Relaxed structures from a DFT study of Pt on Sc's site in ScAl7N8 (Cm)

They can include metastable forms and reference structures, such as a clean host or a free molecule. Learned potentials proposed many of the starting structures, and made any amorphous part.

A periodic cell (Al56N64PtSc7, charge +1, atomic moments summing to 1.6 μB), relaxed in r2SCAN:
128
Lattice="-10.0372 -6.3218 -0.0035 10.0372 -6.3218 0.0035 0.0141 -6.3218 10.9645" pbc="T T T"
Sc -5.028 -9.469 -0.001
N -2.949 -9.483 0.003
Al 0.06 -9.465 0.003
N 1.995 -9.477 0.014
N -8.086 -6.322 0.005
Al -4.973 -6.322 0.028
N -3.032 -6.322 0.017
Sc 0.005 -6.322 -0.001
N 2.081 -6.322 0.001
Al 5.057 -6.321 0.026
N 7.063 -6.322 0.016
Sc -5.028 -3.173 -0.001
N -2.949 -3.161 0.003
Al 0.06 -3.179 0.002
N 1.995 -3.167 0.014
Al -2.455 -7.915 0.945
Al 2.568 -7.881 0.948
Al 2.568 -4.762 0.949
Al -2.455 -4.729 0.945
Al 2.518 -11.051 0.966
Al -2.474 -11.036 0.953
N -0.561 -10.932 1.014
N -0.574 -8.004 0.983
Al -7.52 -7.914 0.962
Al 7.563 -7.929 0.957
N -5.643 -7.787 0.978
N 4.458 -7.809 0.985
N -5.643 -4.856 0.977
N 4.458 -4.833 0.984
N -0.574 -4.639 0.983
N -0.561 -1.711 1.012
Al -4.979 -11.082 2.748
Al -4.997 -7.879 2.744
N -3.085 -7.888 2.746
Al 0.041 -7.922 2.744
Al -4.996 -4.765 2.743
N -3.085 -4.756 2.746
Al 0.041 -4.721 2.744
N -3.068 -11.079 2.754
Al 0.053 -11.057 2.783
N 1.944 -11.048 2.769
Al -9.984 -7.908 2.779
N -8.093 -7.918 2.766
N 1.95 -7.917 2.755
Al 5.058 -7.883 2.752
N 6.969 -7.887 2.758
N 1.95 -4.727 2.756
N -0.625 -9.487 3.534
N -5.641 -6.321 3.548
N 4.402 -6.321 3.544
N -0.625 -3.156 3.534
Al -2.51 -9.479 3.639
Al 7.527 -9.487 3.642
Al -2.434 -6.322 3.65
Al 2.518 -6.322 3.643
Al -2.433 -12.644 3.663
N -0.515 -12.644 3.672
Al 2.521 -12.644 3.651
Al -7.445 -9.488 3.662
N -5.53 -9.483 3.658
Al 2.592 -9.477 3.665
N 4.508 -9.482 3.661
N -0.512 -6.322 3.659
N -2.941 -12.644 5.481
Al 0.047 -12.644 5.523
N 1.999 -12.644 5.502
N -7.965 -9.483 5.48
Al -4.97 -9.482 5.51
N -3.017 -9.483 5.496
Sc -0.001 -9.482 5.478
N 2.072 -9.482 5.482
Al 5.067 -9.483 5.513
N 7.021 -9.483 5.5
Sc 10.036 -9.483 5.482
Sc -5.009 -6.322 5.481
N -2.938 -6.322 5.476
Al 0.045 -6.322 5.512
N 1.998 -6.322 5.5
Sc 5.024 -6.322 5.482
Al -2.458 -14.208 6.429
Al 2.567 -14.239 6.428
Al -2.458 -11.079 6.43
Al 7.583 -11.078 6.425
Al -7.47 -11.046 6.419
Al 2.567 -11.048 6.428
Al -2.454 -7.887 6.421
Al 2.568 -7.919 6.422
N -0.572 -14.132 6.475
N -0.572 -11.155 6.474
N -5.589 -10.969 6.472
N 4.451 -10.968 6.474
N -5.586 -7.997 6.47
N 4.448 -7.996 6.475
N -0.57 -7.807 6.481
N -0.57 -4.837 6.481
Al -4.982 -14.242 8.232
N -3.072 -14.234 8.244
Al 0.051 -14.199 8.229
N 1.96 -14.21 8.241
N -8.08 -11.072 8.236
N -3.073 -11.054 8.244
Al 0.051 -11.089 8.229
N 1.96 -11.078 8.241
Al -9.971 -11.045 8.224
Al -4.982 -11.045 8.233
Al 5.068 -11.042 8.23
N 6.979 -11.049 8.24
Al -4.969 -7.923 8.226
N -3.058 -7.917 8.237
Al 0.066 -7.921 8.226
N 1.957 -7.894 8.239
N -0.609 -12.644 9.032
N -5.625 -9.479 9.031
N 4.412 -9.486 9.034
N -0.597 -6.322 8.973
Al -2.428 -15.8 9.14
N -0.509 -15.798 9.143
Al 2.534 -15.799 9.122
Al -7.472 -12.644 9.111
Al -2.491 -12.644 9.124
Al 2.602 -12.644 9.141
N 4.528 -12.644 9.148
Al 7.522 -12.644 9.108
Al -2.428 -9.488 9.139
N -0.508 -9.49 9.143
Al 2.534 -9.489 9.121
N -5.559 -12.644 9.164
Pt 9.97 -12.643 10.945

A periodic cell (Al56N64PtSc7, charge +3), relaxed in r2SCAN:
128
Lattice="-10.0372 -6.3218 -0.0035 10.0372 -6.3218 0.0035 0.0141 -6.3218 10.9645" pbc="T T T"
Sc -5.023 -9.462 -0.003
N -2.936 -9.49 0.003
N 2.002 -9.481 0.013
N -8.146 -6.322 0.012
Al -4.957 -6.322 0.027
N -3.013 -6.322 0.02
Sc 0.004 -6.322 0.011
N 2.08 -6.322 0.002
Al 5.017 -6.321 0.024
N 7.046 -6.322 0.018
Sc -5.025 -3.18 -0.003
N -2.936 -3.154 0.003
N 2.002 -3.163 0.013
Al -2.455 -7.919 0.949
Al -2.455 -4.724 0.949
Al -2.547 -11.044 0.955
N -0.557 -11.025 0.957
Al 2.536 -11.033 0.979
N -0.567 -8.032 0.982
Al -7.501 -7.932 0.976
Al 2.575 -7.878 0.954
Al 7.488 -7.922 0.959
N -5.642 -7.782 0.976
N 4.464 -7.815 0.987
N -5.641 -4.861 0.975
Al 2.575 -4.765 0.955
N 4.464 -4.827 0.986
N -0.567 -4.612 0.983
N -0.559 -1.621 0.957
Al -4.989 -7.879 2.746
N -3.078 -7.89 2.744
Al 0.056 -7.923 2.745
Al -4.989 -4.764 2.746
N -3.078 -4.754 2.744
Al 0.056 -4.722 2.745
Al 0.081 -14.218 2.821
Al -4.988 -11.082 2.757
N -3.068 -11.084 2.755
Al 0.082 -11.071 2.821
N 1.95 -11.051 2.768
N -8.088 -7.915 2.764
N 1.956 -7.918 2.756
Al 5.049 -7.883 2.761
N 6.969 -7.882 2.76
N 1.956 -4.726 2.756
N -0.626 -9.505 3.5
N -5.631 -6.322 3.544
N 4.403 -6.321 3.549
N -0.626 -3.14 3.501
Al -2.519 -9.481 3.635
Al 7.518 -9.485 3.639
Al 2.521 -6.322 3.647
Al -2.438 -12.644 3.672
N -0.514 -12.644 3.666
Al 2.54 -12.644 3.659
Al -7.44 -9.493 3.67
N -5.527 -9.48 3.66
Al 2.597 -9.473 3.673
N 4.51 -9.484 3.664
Al -2.438 -6.322 3.652
N -0.511 -6.322 3.659
Sc -5.008 -12.643 5.482
N -2.934 -12.643 5.485
Al 0.057 -12.644 5.53
N 2.002 -12.643 5.499
N -7.985 -9.484 5.48
Al -4.963 -9.482 5.51
N -3 -9.481 5.495
Sc -0.019 -9.471 5.472
N 2.052 -9.481 5.483
Al 5.075 -9.483 5.514
N 7.037 -9.484 5.499
Sc -5.011 -6.321 5.481
N -2.935 -6.322 5.478
Al 0.059 -6.322 5.514
N 2 -6.322 5.502
Sc -0.018 -3.172 5.473
Al -2.451 -14.207 6.429
Al 2.567 -14.241 6.425
Al -2.451 -11.08 6.43
Al 7.573 -11.082 6.427
Al -7.462 -11.045 6.411
Al 2.567 -11.045 6.425
Al -2.464 -7.883 6.424
Al 2.575 -7.92 6.415
N -0.561 -14.14 6.469
N -0.56 -11.146 6.469
N -5.585 -10.968 6.472
N 4.452 -10.965 6.471
N -5.585 -7.999 6.467
N 4.453 -7.997 6.475
N -0.573 -7.789 6.51
N -0.573 -4.855 6.51
Al -4.972 -14.242 8.229
N -3.064 -14.233 8.243
Al 0.062 -14.192 8.223
N 1.965 -14.21 8.242
N -8.073 -11.072 8.241
N -3.064 -11.055 8.244
Al 0.062 -11.096 8.223
N 1.965 -11.077 8.242
Al -9.941 -11.005 8.213
Al -4.972 -11.045 8.229
Al 5.061 -11.038 8.224
N 6.982 -11.047 8.245
Al 0.096 -7.961 8.216
Al -4.977 -7.927 8.221
N -3.055 -7.918 8.241
N 1.965 -7.894 8.244
N -0.596 -12.644 9.042
N -5.615 -9.482 9.032
N 4.422 -9.483 9.036
Al -2.428 -15.795 9.135
N -0.503 -15.801 9.145
Al 2.552 -15.793 9.116
Al -7.452 -12.644 9.087
Al -2.482 -12.644 9.123
Al 2.604 -12.643 9.137
N 4.535 -12.644 9.144
Al 7.444 -12.644 9.114
Al -2.428 -9.492 9.135
N -0.503 -9.487 9.145
Al 2.552 -9.495 9.116
N -0.597 -6.323 9.088
N -5.556 -12.643 9.169
Al 0.109 -15.756 10.935
Al 0.108 -9.532 10.935
Pt 9.914 -12.646 10.96

A periodic cell (Al56N64PtSc7, charge -1, atomic moments summing to 1.6 μB), relaxed in r2SCAN with forces of up to 0.12 eV/Å left:
128
Lattice="-10.0372 -6.3218 -0.0035 10.0372 -6.3218 0.0035 0.0141 -6.3218 10.9645" pbc="T T T"
Al 0.027 -9.545 0.021
N 1.99 -9.484 0.018
Al -5.061 -6.322 0.023
N -3.035 -6.322 0.016
Sc -0.036 -6.322 0.004
N 2.04 -6.322 0.002
Al 4.998 -6.322 0.034
N 6.904 -6.322 0.02
N 1.989 -3.159 0.019
Al 0.026 -3.101 0.022
Al -2.476 -11.095 0.92
Al -2.476 -7.927 0.939
Al 2.529 -7.89 0.95
Al 7.561 -7.872 0.924
Al 2.529 -4.754 0.949
Al -2.476 -4.718 0.939
Al 2.599 -11.055 0.955
N -0.631 -11.005 0.978
N -0.584 -8.022 0.978
Al -7.439 -7.91 0.952
N -5.54 -7.852 1.01
N 4.405 -7.808 1.001
N -5.54 -4.791 1.01
N 4.405 -4.835 1.001
N -0.584 -4.622 0.979
N -0.632 -1.64 0.978
Al 0.039 -11.082 2.708
Al -9.999 -7.886 2.704
Al 0.025 -7.935 2.739
Al 0.024 -4.711 2.74
N -3.091 -11.085 2.752
N 1.955 -11.049 2.754
N -8.083 -7.918 2.75
Al -4.958 -7.891 2.762
N -3.056 -7.893 2.767
N 1.932 -7.921 2.764
Al 5.041 -7.882 2.751
N 6.946 -7.882 2.756
Al -4.959 -4.753 2.762
N -3.056 -4.752 2.767
Al 5.042 -4.761 2.75
N 1.931 -4.724 2.764
N -0.613 -9.507 3.534
N -5.626 -6.322 3.546
N -0.613 -3.138 3.534
Al -2.431 -12.644 3.65
Al 2.525 -12.644 3.633
Al -2.495 -9.499 3.632
Al 7.542 -9.468 3.635
Al 2.501 -6.322 3.641
N 4.384 -6.322 3.553
N -0.514 -12.644 3.67
Al -7.454 -9.481 3.656
N -5.533 -9.484 3.67
Al 2.584 -9.486 3.66
N 4.504 -9.481 3.674
Al -2.422 -6.322 3.66
N -0.508 -6.323 3.665
N -2.938 -12.644 5.48
Al 0.048 -12.644 5.506
N 2.003 -12.644 5.494
Sc 5.027 -12.643 5.487
N -7.969 -9.482 5.477
Al -4.967 -9.479 5.508
N -3.009 -9.479 5.498
Sc -0.005 -9.478 5.481
N 2.068 -9.484 5.481
Al 5.07 -9.486 5.512
N 7.027 -9.487 5.501
Sc 10.032 -9.488 5.485
N -2.938 -6.322 5.483
Al 0.042 -6.322 5.528
N 1.996 -6.322 5.501
Sc 5.025 -6.322 5.481
Al -2.448 -14.21 6.425
Al 2.555 -14.241 6.43
Al -2.448 -11.078 6.425
Al 7.584 -11.085 6.449
Al -7.476 -11.044 6.422
Al 2.555 -11.047 6.43
Al -2.454 -7.88 6.445
Al 2.561 -7.921 6.426
N -0.566 -14.13 6.47
N -0.566 -11.157 6.47
N -5.589 -10.964 6.46
N 4.439 -10.969 6.47
N -5.598 -7.996 6.466
N 4.449 -8.001 6.463
N -0.57 -7.804 6.5
N -0.569 -4.84 6.5
N -3.055 -14.249 8.231
Al 0.035 -14.21 8.237
N 1.944 -14.214 8.241
N -8.08 -11.081 8.228
Al 0.036 -11.078 8.237
N 1.944 -11.074 8.24
N 6.952 -11.051 8.249
Al -4.959 -11.035 8.216
N -3.055 -11.039 8.231
Al 5.049 -11.047 8.232
Al -4.988 -7.919 8.229
N -3.085 -7.915 8.245
N 1.957 -7.885 8.231
Al 5.078 -7.931 8.219
Al -9.995 -11.112 8.286
Al 0.042 -7.855 8.289
N -0.625 -12.644 9.025
N -5.638 -9.486 9.02
N 4.399 -9.48 9.024
Al -2.423 -15.814 9.142
N -0.51 -15.807 9.141
Al 2.517 -15.813 9.125
Al -7.403 -12.644 9.1
N -5.477 -12.644 9.089
Al -2.516 -12.644 9.126
Al 2.569 -12.644 9.142
N 4.478 -12.644 9.141
Al -2.423 -9.474 9.142
N -0.51 -9.481 9.141
Al 2.517 -9.475 9.126
N -0.676 -6.323 9.071
Al 7.513 -12.644 9.174
N -7.543 -12.643 10.95
N -2.942 -15.818 10.959
Sc 5.034 -15.78 10.959
Pt -9.603 -12.645 10.956
N -2.942 -9.47 10.959
Sc 5.035 -9.507 10.959

A periodic cell (Al56N64PtSc7, charge -3), relaxed in r2SCAN:
128
Lattice="-10.0372 -6.3218 -0.0035 10.0372 -6.3218 0.0035 0.0141 -6.3218 10.9645" pbc="T T T"
Al 0.019 -9.584 0.016
N 1.988 -9.473 0.005
Al -5.192 -6.322 0.022
N -3.074 -6.322 0.014
Al 4.996 -6.321 0.037
N 6.892 -6.322 0.021
N 1.987 -3.171 0.005
Al 0.018 -3.062 0.017
N -7.544 -6.323 0.091
Al -2.423 -11.093 0.91
Al -2.487 -7.923 0.923
Al 2.517 -7.892 0.931
Al 7.615 -7.872 0.914
Al 2.516 -4.752 0.932
Al -2.488 -4.721 0.924
Al 2.555 -11.055 0.958
N -0.617 -10.958 1.022
N -0.593 -8.007 0.972
Al -7.481 -7.912 0.955
N -5.556 -7.879 1.018
N 4.391 -7.805 0.995
N -5.556 -4.765 1.018
N 4.39 -4.838 0.995
N -0.593 -4.637 0.974
N -0.615 -1.685 1.019
Al 0.026 -11.072 2.7
Al 0.012 -7.936 2.733
N 1.926 -7.92 2.748
Al 5.045 -7.882 2.736
Al 5.045 -4.761 2.736
Al 0.012 -4.708 2.734
N 1.926 -4.724 2.748
Al 0.026 -1.572 2.699
N -3.094 -11.083 2.75
N 1.945 -11.044 2.764
N -8.092 -7.922 2.761
Al -4.962 -7.894 2.752
N -3.059 -7.889 2.766
N 6.943 -7.883 2.753
N -3.06 -4.754 2.766
Al -4.962 -4.749 2.752
N -5.63 -6.322 3.544
N 4.375 -6.322 3.533
Al -2.433 -12.644 3.639
Al 2.513 -12.644 3.622
Al -7.461 -9.479 3.643
Al -2.489 -9.496 3.629
N -0.614 -9.492 3.561
Al 2.576 -9.487 3.646
Al 7.548 -9.469 3.632
Al 2.49 -6.322 3.623
N -0.614 -3.151 3.56
N -0.523 -12.644 3.674
N -5.538 -9.487 3.661
N 4.499 -9.478 3.664
Al -2.419 -6.322 3.663
N -0.51 -6.322 3.663
N -2.948 -12.643 5.471
Al 0.026 -12.644 5.501
N 1.983 -12.644 5.486
N -7.962 -9.477 5.454
Al -4.968 -9.477 5.498
N -3.019 -9.475 5.493
Sc 0.001 -9.475 5.494
N 2.075 -9.489 5.458
Al 5.068 -9.488 5.501
N 7.018 -9.49 5.497
Sc 10.038 -9.491 5.497
Sc -5.008 -6.322 5.479
N -2.938 -6.322 5.49
Al 0.041 -6.322 5.537
N 2.003 -6.322 5.475
Sc 5.02 -6.322 5.461
Al -2.469 -14.21 6.426
Al 2.54 -14.239 6.414
Al -2.469 -11.077 6.427
Al -7.467 -11.04 6.392
N -5.579 -10.964 6.437
Al 2.54 -11.048 6.414
N -5.617 -7.993 6.448
N 4.458 -8.001 6.44
Al 2.57 -7.926 6.396
N -0.587 -14.125 6.468
N -0.587 -11.162 6.467
Al 7.605 -11.084 6.458
N 4.42 -10.972 6.452
Al -2.432 -7.881 6.454
N -0.555 -7.817 6.49
N -0.555 -4.827 6.491
N -3.091 -14.241 8.227
Al 0.012 -14.211 8.233
N 1.928 -14.206 8.226
Al -5.008 -11.054 8.217
Al 0.012 -11.076 8.232
N 1.928 -11.082 8.225
N -8.052 -11.036 8.154
N -3.091 -11.046 8.228
Al 5.015 -11.034 8.218
N 6.893 -11.029 8.227
Al -5.022 -7.932 8.214
N -3.144 -7.936 8.223
N 1.985 -7.93 8.158
Al 5.029 -7.912 8.22
Al -9.968 -11.14 8.352
Al 0.068 -7.826 8.354
N -0.858 -6.322 8.873
N -0.65 -12.644 9.014
N -5.66 -9.486 9.011
N 4.376 -9.479 9.015
Al -2.442 -15.814 9.131
N -0.535 -15.788 9.131
Al 2.498 -15.817 9.108
N -5.551 -12.644 9.088
Al -2.547 -12.644 9.133
Al 2.553 -12.644 9.129
N 4.464 -12.643 9.133
Al 7.42 -12.643 9.147
Al -2.442 -9.473 9.131
N -0.535 -9.499 9.131
Al 2.498 -9.471 9.108
Al -7.571 -12.644 9.155
Pt -9.6 -12.641 10.5
N -2.956 -15.82 10.948
Sc 5.024 -15.778 10.95
N -2.955 -9.467 10.948
Sc 5.025 -9.509 10.95
Sc -0.034 -12.644 10.956
N 2.05 -12.644 10.953

A periodic cell (Al56N64PtSc7, charge -2, atomic moments summing to 0.8 μB), relaxed in r2SCAN:
128
Lattice="-10.0372 -6.3218 -0.0035 10.0372 -6.3218 0.0035 0.0141 -6.3218 10.9645" pbc="T T T"
Al 0.052 -9.587 0.001
N 2.022 -9.452 0.008
N -7.526 -6.385 0.005
Al -5.107 -6.33 0.025
N -3.056 -6.329 0.014
Al 5.012 -6.327 0.038
N 6.911 -6.332 0.02
N 1.99 -3.176 0.017
Al 0.019 -3.107 0.043
Al -2.492 -11.091 0.914
Al 2.555 -11.073 0.923
Al -2.477 -7.934 0.928
Al 2.538 -7.883 0.946
Al 7.624 -7.883 0.923
Al 2.528 -4.759 0.945
Al -2.478 -4.728 0.933
N -0.677 -10.966 0.993
N -0.582 -8.032 0.969
Al -7.455 -7.936 0.964
N -5.541 -7.872 1.02
N 4.41 -7.803 1.005
N -5.562 -4.792 1.009
N 4.405 -4.842 1.002
N -0.585 -4.662 0.984
N -0.599 -1.699 1.007
Al 0.032 -11.091 2.689
Al 0.021 -7.942 2.73
Al 5.054 -7.883 2.748
Al 0.022 -4.719 2.745
Al 0.036 -1.584 2.696
N -3.098 -11.085 2.756
N 1.951 -11.047 2.751
N -8.078 -7.926 2.762
Al -4.954 -7.896 2.76
N -3.052 -7.892 2.767
N 1.932 -7.919 2.758
N 6.953 -7.887 2.759
Al -4.964 -4.753 2.751
N -3.059 -4.757 2.766
Al 5.041 -4.764 2.751
N 1.935 -4.728 2.762
N -0.612 -9.512 3.537
N -5.625 -6.324 3.544
Al -2.428 -12.648 3.643
Al 2.521 -12.644 3.624
Al -2.491 -9.5 3.627
Al 7.551 -9.474 3.636
Al 2.498 -6.326 3.641
N 4.381 -6.326 3.55
N -0.607 -3.159 3.564
N -0.515 -12.651 3.665
Al -7.454 -9.482 3.657
N -5.533 -9.487 3.67
Al 2.579 -9.487 3.652
N 4.501 -9.482 3.67
Al -2.419 -6.324 3.664
N -0.507 -6.332 3.672
N -2.94 -12.642 5.476
Al 0.043 -12.641 5.495
N 2 -12.64 5.489
Sc 5.029 -12.637 5.483
N -7.957 -9.477 5.474
Al -4.963 -9.477 5.504
N -3.009 -9.476 5.495
Sc -0.006 -9.472 5.479
N 2.068 -9.48 5.476
Al 5.066 -9.484 5.508
N 7.021 -9.486 5.503
Sc 10.043 -9.491 5.501
N -2.936 -6.317 5.49
Al 0.042 -6.316 5.538
N 1.999 -6.319 5.497
Sc 5.025 -6.324 5.476
Al -2.45 -14.208 6.424
Al 2.56 -14.234 6.422
Al -2.45 -11.076 6.424
Al -7.463 -11.039 6.41
Al 2.551 -11.044 6.423
Al -2.445 -7.88 6.446
Al 2.555 -7.917 6.426
N -0.57 -14.121 6.464
N -0.567 -11.154 6.463
Al 7.6 -11.079 6.456
N -5.576 -10.962 6.45
N 4.434 -10.967 6.466
N -5.592 -7.991 6.462
N 4.442 -8 6.458
N -0.566 -7.806 6.501
N -0.556 -4.833 6.511
N -3.068 -14.242 8.226
Al 0.03 -14.202 8.229
N 1.944 -14.203 8.229
N -8.053 -11.055 8.196
Al 0.027 -11.071 8.234
N 1.938 -11.07 8.233
Al -4.967 -11.037 8.215
N -3.06 -11.038 8.228
Al 5.041 -11.038 8.23
N 6.935 -11.043 8.243
Al -4.986 -7.915 8.227
N -3.09 -7.913 8.239
N 1.946 -7.881 8.225
Al 5.063 -7.92 8.218
Al -9.969 -11.108 8.332
Al 0.03 -7.844 8.306
N -0.633 -12.637 9.017
N -5.631 -9.479 9.014
N 4.383 -9.473 9.013
N -0.708 -6.309 9.034
Al -2.429 -15.808 9.136
N -0.521 -15.782 9.129
Al 2.525 -15.801 9.118
Al -7.445 -12.627 9.116
N -5.496 -12.639 9.083
Al -2.526 -12.642 9.129
Al 2.57 -12.638 9.136
N 4.479 -12.639 9.141
Al -2.427 -9.472 9.144
N -0.514 -9.484 9.146
Al 2.502 -9.467 9.125
Al 7.509 -12.637 9.171
Pt -9.548 -12.401 10.833
N -2.966 -15.817 10.946
Sc 5.028 -15.784 10.964
Sc -0.017 -12.663 10.959
N 2.064 -12.642 10.96
N -2.947 -9.477 10.956
Sc 5.019 -9.51 10.952

A periodic cell (Al56N64PtSc7, atomic moments summing to 2.4 μB), relaxed in r2SCAN:
128
Lattice="-10.0372 -6.3218 -0.0035 10.0372 -6.3218 0.0035 0.0141 -6.3218 10.9645" pbc="T T T"
Al 0.042 -9.5 0.015
N 1.989 -9.488 0.019
N -7.842 -6.322 0.004
Al -4.975 -6.322 0.029
N -3.02 -6.322 0.018
Sc -0.02 -6.322 0.002
N 2.054 -6.322 0.002
Al 5.015 -6.322 0.032
N 6.947 -6.322 0.017
N -2.954 -3.152 -0.002
N 1.988 -3.155 0.019
Al 0.042 -3.143 0.015
Al -2.482 -11.074 0.933
Al -2.464 -7.926 0.945
Al 2.54 -7.889 0.949
Al 7.555 -7.892 0.937
Al 2.54 -4.754 0.949
Al -2.464 -4.718 0.945
Al 2.571 -11.065 0.956
N -0.602 -10.958 1.003
N -0.578 -8.011 0.985
Al -7.466 -7.901 0.953
N -5.581 -7.814 0.991
N 4.419 -7.811 0.995
N -5.581 -4.829 0.99
N 4.419 -4.832 0.995
N -0.579 -4.632 0.985
N -0.603 -1.686 1.003
Al 0.045 -11.065 2.749
Al -9.992 -7.901 2.745
Al 0.029 -7.927 2.749
Al -4.975 -4.758 2.75
Al 0.028 -4.717 2.749
N -3.085 -11.083 2.752
N 1.95 -11.051 2.758
N -8.087 -7.916 2.755
Al -4.975 -7.886 2.75
N -3.069 -7.89 2.759
N 1.936 -7.919 2.761
Al 5.044 -7.882 2.751
N 6.952 -7.883 2.756
N -3.069 -4.754 2.759
Al 5.044 -4.761 2.751
N 1.936 -4.725 2.761
N -0.623 -9.497 3.538
N -5.634 -6.322 3.545
N 4.386 -6.322 3.55
N -0.623 -3.147 3.538
Al 2.522 -12.644 3.644
Al -2.507 -9.491 3.636
Al 7.53 -9.476 3.64
Al 2.503 -6.322 3.643
Al -2.438 -12.644 3.656
N -0.519 -12.644 3.668
Al -7.453 -9.484 3.658
N -5.536 -9.482 3.664
Al 2.584 -9.482 3.662
N 4.501 -9.484 3.667
Al -2.431 -6.322 3.659
N -0.515 -6.322 3.665
N -2.946 -12.644 5.481
Al 0.041 -12.644 5.512
N 1.995 -12.644 5.499
Sc 5.021 -12.643 5.485
N -7.971 -9.485 5.479
Al -4.975 -9.483 5.51
N -3.021 -9.482 5.497
Sc -0.006 -9.478 5.48
N 2.067 -9.48 5.483
Al 5.062 -9.482 5.513
N 7.017 -9.484 5.501
Sc 10.031 -9.487 5.483
N -2.944 -6.322 5.483
Al 0.039 -6.322 5.52
N 1.991 -6.322 5.501
Sc 5.018 -6.322 5.481
Al -2.458 -14.209 6.426
Al 2.557 -14.241 6.428
Al -2.457 -11.078 6.426
Al 7.578 -11.08 6.437
Al -7.478 -11.049 6.426
Al 2.556 -11.045 6.428
Al -2.459 -7.886 6.433
Al 2.559 -7.917 6.429
N -0.573 -14.131 6.47
N -0.573 -11.156 6.469
N -5.594 -10.969 6.469
N 4.44 -10.968 6.471
N -5.597 -7.997 6.467
N 4.443 -7.996 6.472
N -0.574 -7.807 6.485
N -0.574 -4.837 6.485
Al -4.973 -14.244 8.227
N -3.066 -14.24 8.237
Al 0.037 -14.207 8.23
N 1.945 -14.213 8.24
Al -9.989 -11.074 8.246
N -8.084 -11.081 8.239
Al 0.037 -11.08 8.23
N 1.945 -11.075 8.239
Al -4.973 -11.043 8.227
N -3.066 -11.048 8.237
Al 5.049 -11.043 8.232
N 6.956 -11.049 8.244
Al -4.988 -7.922 8.228
N -3.081 -7.916 8.24
Al 0.049 -7.891 8.249
N 1.953 -7.885 8.242
N -0.616 -12.643 9.027
N -5.637 -9.485 9.025
N 4.4 -9.48 9.029
N -0.652 -6.322 8.997
Al -2.43 -15.807 9.139
N -0.513 -15.802 9.143
Al 2.52 -15.807 9.126
Al -7.431 -12.644 9.126
N -5.514 -12.644 9.139
Al -2.501 -12.644 9.123
Al 2.579 -12.644 9.141
N 4.493 -12.643 9.142
Al 7.505 -12.644 9.146
Al -2.43 -9.48 9.139
N -0.513 -9.485 9.143
Al 2.52 -9.481 9.126
Pt -9.923 -12.644 10.932
N -2.939 -15.813 10.962
Sc 5.028 -15.796 10.963
Sc 5.029 -9.49 10.964

A periodic cell (Al56N64PtSc7, charge +2, atomic moments summing to 0.8 μB), relaxed in r2SCAN with forces of up to 0.12 eV/Å left:
128
Lattice="-10.0372 -6.3218 -0.0035 10.0372 -6.3218 0.0035 0.0141 -6.3218 10.9645" pbc="T T T"
Sc -5.023 -9.465 0.006
N -2.937 -9.499 0.007
Al 0.073 -9.476 0
N 1.994 -9.484 0.018
Al -4.97 -6.322 0.03
N -3.021 -6.322 0.024
Sc -0.001 -6.322 0.021
N 2.074 -6.322 0.001
Al 5.037 -6.321 0.024
N 7.063 -6.322 0.008
Sc -5.023 -3.178 0.006
N 1.994 -3.159 0.017
N -2.937 -3.145 0.007
Al -2.457 -7.925 0.949
Al -2.457 -4.718 0.949
Al -2.507 -11.052 0.967
Al 2.519 -11.053 0.97
N -0.555 -11.035 1.02
N -0.572 -8.033 0.984
Al -7.518 -7.912 0.967
Al 2.567 -7.881 0.952
Al 7.53 -7.914 0.97
N -5.647 -7.786 0.98
N 4.458 -7.811 0.987
N -5.646 -4.858 0.98
Al 2.566 -4.762 0.951
N 4.458 -4.832 0.987
N -0.572 -4.61 0.984
N -0.555 -1.61 1.019
Al -4.99 -7.878 2.746
N -3.077 -7.893 2.748
Al 0.05 -7.93 2.747
Al -4.989 -4.765 2.745
N -3.077 -4.75 2.748
Al 0.05 -4.714 2.747
Al 0.071 -14.212 2.817
Al -4.988 -11.082 2.756
N -3.075 -11.086 2.763
Al 0.07 -11.075 2.818
N 1.951 -11.055 2.773
N -8.086 -7.911 2.769
N 1.954 -7.921 2.756
Al 5.049 -7.882 2.76
N 6.962 -7.88 2.766
N 1.954 -4.723 2.756
N -0.624 -9.5 3.522
N -5.633 -6.322 3.548
N 4.397 -6.321 3.548
N -0.624 -3.143 3.522
Al -2.513 -9.486 3.641
Al 7.524 -9.48 3.645
N -0.515 -6.322 3.648
Al 2.515 -6.322 3.641
Al -2.434 -12.644 3.679
N -0.514 -12.644 3.695
Al 2.533 -12.644 3.665
Al -7.444 -9.488 3.667
N -5.531 -9.48 3.659
Al 2.593 -9.478 3.671
N 4.507 -9.485 3.662
Al -2.44 -6.322 3.653
Sc -5.011 -12.643 5.481
N -2.94 -12.644 5.494
Al 0.052 -12.644 5.543
N 2.001 -12.643 5.511
N -7.97 -9.48 5.482
Al -4.965 -9.483 5.51
N -3.009 -9.485 5.5
Sc -0.005 -9.484 5.474
N 2.067 -9.485 5.486
Al 5.072 -9.482 5.513
N 7.028 -9.48 5.503
Sc 10.032 -9.481 5.477
Sc -5.009 -6.322 5.483
N -2.934 -6.322 5.481
Al 0.057 -6.322 5.501
N 2.005 -6.321 5.497
Al -2.452 -14.207 6.437
Al 2.57 -14.24 6.434
Al -2.452 -11.08 6.437
Al 7.584 -11.076 6.424
Al -7.463 -11.045 6.412
Al 2.57 -11.047 6.433
Al -2.454 -7.889 6.42
Al 2.575 -7.92 6.415
N -0.564 -14.139 6.486
N -0.564 -11.149 6.485
N -5.583 -10.968 6.474
N 4.454 -10.966 6.473
N -5.583 -7.999 6.47
N 4.455 -7.996 6.476
N -0.567 -7.803 6.476
N -0.567 -4.841 6.476
Al -4.977 -14.241 8.234
Al 0.054 -14.2 8.24
N 1.959 -14.211 8.248
N -8.071 -11.068 8.232
Al 0.054 -11.088 8.239
N 1.959 -11.077 8.247
Al -9.949 -11.026 8.197
Al -4.978 -11.046 8.235
Al 5.061 -11.04 8.229
N 6.977 -11.046 8.239
Al -4.976 -7.926 8.226
N -3.06 -7.92 8.235
Al 0.088 -7.94 8.2
N 1.966 -7.897 8.235
N -3.068 -14.237 8.251
N -3.068 -11.051 8.251
N -5.62 -9.481 9.038
N 4.418 -9.484 9.041
N -0.591 -6.323 8.975
Al -2.423 -15.803 9.14
Al 2.541 -15.797 9.123
Al -7.465 -12.644 9.096
Al -2.488 -12.644 9.127
N -0.601 -12.644 9.052
Al 2.602 -12.644 9.141
N 4.531 -12.644 9.148
Al 7.488 -12.644 9.095
Al -2.423 -9.485 9.14
Al 2.542 -9.491 9.122
N -0.501 -15.814 9.152
N -5.558 -12.644 9.167
N -0.502 -9.474 9.15
Pt 9.908 -12.644 10.892
N -8.12 -12.644 10.952
Al 0.087 -9.49 10.963
